Computed values

α-Al2O3 (space group R-3c), Ge on Al's site next to interstitial O, charge -1; r²SCAN (remark: such values missed their lab check); O 1s binding energy shift from the defect-free crystal in the initial-state approximation, for one atom 1.1 Å from the defect centre (lower value of 2 site types at this distance) -1.18 eV; initial-state chemical shift of the oxygen 1s binding energy, referenced to the perfect lattice, for the atom with the higher value of 2 distinct kinds lying 1.1 Å from the centre of the defect -1.06 eV; O 1s binding energy shift from the defect-free crystal in the initial-state approximation, for one atom 2.4 Å from the defect centre (lower value of 2 site types at this distance) 0.15 eV; initial-state chemical shift of the oxygen 1s binding energy, referenced to the perfect lattice, for the atom with the higher value of 2 distinct kinds lying 2.4 Å from the centre of the defect 0.45 eV; O 1s XPS binding energy shift from the pristine host (initial-state approximation, one atom 2.6 Å away from the defect center) 0.37 eV; O 1s XPS binding energy shift from the pristine host (initial-state approximation, one atom 2.7 Å away from the defect center) -0.91 eV
reaction RhCp(CO)2* → RhCp(CO)* + CO* on Rh(111) precovered with 12.7 H per nm², 1.57 nm² cell; r2SCAN+rVV10//rev-vdW-DF2 (remark: the same calculation in rev-vdW-DF2 missed its lab check on clean surfaces' barriers; the slab's lower magnetic state isn't used); ETS − EIS, with the adsorbed reactant as initial state 0.11 eV; apparent activation energy relative to the gas-phase reactant -2.93 eV; ΔETS relative to the clean surface (gas-phase reference for both) 0.67 eV
gas-phase electron-impact dissociative ionization e + GeClI3 → GeI3⁺ + Cl + 2e; PBE0-D3(BJ)//ωB97X-D3(BJ) (remark: not checked against measurements); thermochemical threshold at 0 K 11.06 eV
aluminum nitride, Cl replacing N, charge -1, spin 1/2, about Cs symmetry, nucleus: Al with 3 N at 1.88 to 1.97 Å and 1 Cl at 2.36 Å, 2.94 Å from the atom with the most spin, mean of 2 alike; DD-PBE0 on HSE06 geometries (remark: the isotropic part lacks core polarization); ²⁷Al isotropic hyperfine coupling constant 218 MHz; ²⁷Al dipolar hyperfine coupling b (A∥ = a_iso + 2b) 16.9 MHz
interstitial H near the Si(001)/Al2O3 interface, 7.9 Å into the Si from interface 2, the lower (001) face of Si against Al2O3, bonded to 2 Si at charge +1, bonded to 1 Si at charge -1; TASK (remark: one site in one model; shallow levels aren't counted); equilibrium charge state at EF = E_VBM of Si 1 e; q at EF = E_CBM of Si -1 e
CH2N* → CH2* + N* on Mo(110); rev-vdW-DF2; r(C···N) of the scissile bond in the transition structure 2.00 Å; imaginary frequency of the transition state (magnitude, rigid slab) 518 cm-1; net Bader charge of the adsorbate at the transition state -1.44 e; ΔE_ZPE‡ for the forward reaction -0.12 eV
gas-phase dissociative electron attachment e⁻ + Mn(MeCp)(CO) → Mn(CO) + MeCp⁻; ωB97M-V//ωB97X-D3(BJ) (remark: not checked against measurements; a ligand is only loosely held, with no true bond); thermochemical threshold at 0 K 1.14 eV
Ir(C2H5)(CO)3(ads) → Ir(C2H4)(CO)3(ads) + H(ads) on IrAl(110) with mixed Al/Ir termination; optB88-vdW//rev-vdW-DF2 (remark: this method puts whole depositions too far uphill); surface reaction energy ΔE, each adsorbate in its own cell -0.25 eV
O vacancy with two H inside, in amorphous InGaZnO (cation ratio In:Ga:Zn = 10:1:1), mean over sites; HISS (remark: a learned potential made the glass; not checked against measurements; a larger cell would probably lower r2SCAN's barrier at most sites); minimum elementary-step reaction barrier from two metal-coordinated H to H2 (defect charge 0) 1.47 eV
gas-phase reaction YCp3 → YCp2 + Cp; a collision-limit estimate on CCSD(T)//PBE0-D3(BJ) (remark: not checked against measurements; the program warned about an electronic state); maximum possible log10 k∞ at 200 °C, k∞ in s⁻¹ -23.4; maximum possible log10 k∞ at 300 °C, k∞ in s⁻¹ -15.6; maximum possible log10 k∞ at 400 °C, k∞ in s⁻¹ -10.2
NMe3 adsorbed on bare TiN(100), coverage 0.86 per nm², intact; vdW-DF2; shortest bond length between an N atom of the adsorbate and an Ti atom of the surface 2.58 Å
one N atom replacing one O atom in a-InGaZnO4 at a reduced density of 4.75 g/cm³, charge 0, with N bonded to Ga at 1.90 Å, Zn at 1.97 Å, In at 2.11 Å; r²SCAN (remark: a learned potential made the glass); q_Bader of that N -1.12 e
gaseous SnH(vinyl), name: hydrido(vinyl)tin; ωB97M-V without VV10//ωB97X-D3(BJ) (remark: not checked against measurements); static isotropic electronic polarizability α_iso 10.9 Å^3
tungsten (space group Im-3m), randomly placed interstitial B atoms, 6.0 per 100 lattice sites; r2SCAN on PBEsol geometries; density of states at the Fermi level 0.46 states/(eV atom)
GaN (P63mc) at a doping level of 1.2×10²¹ cm⁻³ (2.78% substitution of Ga by Ge), periodic array of neutral dopants, at the undoped r2SCAN lattice, no spin-orbit coupling; TASK on r2SCAN geometries (remark: not checked against measurements); electron Fermi energy (EF − Ec) from the unperturbed host band structure at the same carrier concentration 1.325 eV; Fermi-level DOS of the undoped crystal in the rigid-band approximation (RBA) at the same electron density n 2e+21 per eV per cm³
dissociative electron attachment to gas-phase IrFCl3 yielding IrCl3⁻ + F; PBE0-D3(BJ)//ωB97X-D3(BJ) (remark: not checked against measurements; a ground state's spin is unsure); thermochemical threshold at 0 K -0.11 eV
abstraction TS for TiF4(g) + SiCl3(g) → TiF3(g) + SiCl3F(g), doublet path; ωB97X-D3(BJ); magnitude of the imaginary vibrational frequency 198 cm-1; additional inter-reactant Ti–Si bond distance 2.72 Å; Mayer bond order (MBO) of the additional Ti–Si bond linking the reactants 0.44; sum of Hirshfeld atomic charges Σq over the fragment from reactant 1 -0.13 e; total spin population on the atoms of the first reactant 0.47
LaCu4P3 (space group P4/nmm), r2SCAN structure; r2SCAN + SOC + Boltzmann transport with a constant mean free path (remark: not checked against measurements); transverse orbital magnetoresistance ratio averaged over three axes for field times mean free path of 100 T nm 4.0 %; transverse orbital magnetoresistance ratio averaged over three axes for field times mean free path of 1000 T nm 73 %; longitudinal orbital MR (three-axis average, field × mean free path = 100 T nm) 0.94 %; longitudinal orbital MR (three-axis average, field × mean free path = 1000 T nm) 11 %
wurtzite Ga0.67Sc0.33N(0001) sandwiched between short-circuited Mo-terminated MoN(0001) electrodes, 8 cation planes thick, ordered alloy with zigzag chains of the rarer cation, NiAs-type MoN strained to fit the film, single domain; PBEsol on r2SCAN+rVV10 geometries (remark: the same calculation in HSE06 missed its lab check; an interface reacted); electron Schottky barrier height with polarization pointing away from the interface 0.89 eV; electron injection barrier at the electrode to which the polarization points 0.89 eV; φBp at the interface where P points from the electrode into the film 2.12 eV; Schottky barrier for holes ΦBp (P toward the contact) 2.12 eV
silicon (space group Fd-3m), in biaxial tension in (110), equal strains in the plane, free along its normal; r²SCAN; average in-plane true stress at 0.8% biaxial strain 1.75 GPa; average in-plane true stress at 2% biaxial strain 4.24 GPa; average in-plane true stress at 4% biaxial strain 7.98 GPa; average in-plane true stress at 6% biaxial strain 11.2 GPa; average in-plane true stress at 8% biaxial strain 13.8 GPa; average in-plane true stress at 10% biaxial strain 15.8 GPa
boundary diffusion of O in hcp Ru along the (10-11)[1-210] symmetric tilt boundary; RPBE (remark: the same calculation in r2SCAN missed its lab check); energy penalty for substitutional occupancy by O relative to its most stable state there 0.32 eV; relative energy of interstitial O, referenced to the most stable O state there 0.00 eV
aqueous SiH3-Cl + HF2⁻ reaction (Si-Cl bond broken), 3 further explicit waters, etchant at 1 mol/L, associative path; PBE0-D3(BJ)/SMD//B3LYP-D4 (remark: this method missed its lab check; no saddle was found, so a constrained structure stands in for it); Gibbs free energy of the first transition state (Si-F bond formation) relative to the separated reactants at 25 °C 25.4 kJ/mol; Gibbs energy at 25 °C of the second transition state, where the silicon–chlorine bond breaks, referenced to infinitely separated reactants -0.3 kJ/mol
Pt(CH3)(CO)* → Pt(CH3)* + CO* reaction on silicon-terminated PtSi(011) (axes b < a < c); RPBE//rev-vdW-DF2 (remark: this method puts whole depositions too far uphill; a pose with a barely broken bond is lower); surface reaction energy ΔE, each adsorbate in its own cell 0.62 eV
gallium arsenide (space group F-43m), in shear on (001) along [110], other stresses relaxed; r²SCAN; strain along the plane normal under 1.4% shear 0.0 %; strain along the plane normal under 3.5% shear 0.1 %; strain along the plane normal under 7% shear 0.5 %; strain along the plane normal under 10.5% shear 1.1 %; strain along the plane normal under 14% shear 1.8 %; strain along the plane normal under 17.5% shear 2.7 %
bare monoclinic HfO2(-111), C atom (in C2H5S; bonded to 3 H and C) of reacted EtSH (split into C2H5S (on Hf) and H (on O)), coverage 0.76 per nm²; r2SCAN on r2SCAN+rVV10 geometries (remark: other products may be lower); ground-state QTAIM charge of C 0.06 e; Bader charge of C with the core hole (hole charge included) -1.09 e; increase in the adsorbate's Bader electron population with the core hole (an overestimate of the charge transfer) 0.16
Pca2₁ HfO2 with 3.12% Be on cation sites, compensated by vacancies on 1.56% of O sites, (001) film at -2% biaxial strain, one quasi-random Hf31BeO63 cell; r2SCAN+rVV10; volume per cation site 32.24 Å^3; average polar anion displacement relative to the fluorite structure 0.278 Å; mean in-plane stress (tensile positive) -9.9 GPa
H-terminated Si0.5Ge0.5(100)-(2×1) (one H per dimer atom), F atom (bonded to Si of the surface; F-surface Si 1.65 Å) of reacted ClF3 (split into Cl (on Si) and 3 × F (on Si)), coverage 0.82 per nm²; r2SCAN+rVV10 (remark: one random arrangement of the alloy; other products may be lower); vertical position with respect to the top non-H surface atom prior to adsorption -1.9 Å
single oxygen vacancy with an added SH unit near the amorphous HfO2/amorphous In2O3 heterointerface, 0.6 Å into the amorphous In2O3 from interface 1; r²SCAN (remark: one site in one model; one charge is only metastable; the glass itself may hold the carrier; the passivant doesn't stay bonded at the defect; includes a wider rearrangement of the stack; the same calculation in HSE06 missed its lab check); (+3/+2) charge transition level above the a-In2O3 VBM 2.00 eV
polar Pca2_1 Hf0.5Zr0.5O2(001) slab between two RuAl(110) electrodes held at the same potential, 8 cation planes thick, ordered alloy, CsCl-type RuAl strained to fit the film, abrupt single-domain model, polarization counted from cubic fluorite, polarized from bottom to top, with one O moved from the film's outermost layer into the electrode at the bottom interface, one per 79 Å², neutral cell; spin-polarized r2SCAN+rVV10 on geometries relaxed without spin (remark: not checked against measurements; an unfinished lab check has two electrodes in the wrong order); energy with that O displaced into the electrode, relative to leaving it in place 2.26 eV
AlH2Cl(ads) → AlH2(ads) + Cl(ads) on RhAl(110) with mixed Al/Rh termination; harmonic transition-state theory on rev-vdW-DF2 (remark: this method missed its lab check on barriers); log10(kf/s⁻¹) at 200 °C 5.3; log10(kf/s⁻¹) at 300 °C 6.5; log10(kf/s⁻¹) at 400 °C 7.3; 300 °C reverse rate constant per site at unit coverages, log10(k/s⁻¹) 12.1; reactive sticking coefficient at 300 °C (log10) 0.0
the gas-phase dissociative ionization e⁻ + MnBr(CO)4 → MnBr(CO)3⁺ + CO + 2 e⁻; r2SCAN-D4//ωB97X-D3(BJ) (remark: not checked against measurements); thermochemical threshold at 0 K 9.53 eV
GeSi3 (space group P-4m2), H replacing Ge, an ordered alloy; HSE06; H–Si nearest-neighbour bond length for charge -1 1.49 Å; hydrogen displacement from the lattice site in the -1 charge state 1.07 Å